DFT results

When a shorted capacitor of tetragonal (P4mm) PbZr0.5Ti0.5O3 (001) between NbO2-ended SrNbO3(001) electrodes (17 cation planes thick, ending in PbO, ordered alloy, cubic perovskite SrNbO3 strained to fit the film, abrupt single-domain model) is calculated with RPBE on r2SCAN+rVV10 geometries (remark: the same calculation in r2SCAN+rVV10 missed its lab check; sensitive to spin; carriers spilled into the film in r2SCAN+rVV10, so barriers and fields reflect a pinned band edge, not the interface; includes any change in the interface's bonding), the n-type SBH difference between polarization states (away from minus toward the electrode) is 0.49 eV.